Computed values

[DFT (r2SCAN)] Na2CaTiS4 in P2: volume = 20.9 Å³ per atom
[r2SCAN+rVV10] tetragonal Br1 Cl1 Cs1 Li1 in P4/nmm, no. 129: volume = 29.7 Å³ per atom
[r2SCAN+rVV10] rhombohedral O6 Rb1 Te2 Tl1 in R3m, no. 160: volume = 14.2 Å³ per atom
[r2SCAN+rVV10] trigonal Bi1 In5 Pt3 in P3m1, no. 156: volume = 22.3 Å³ per atom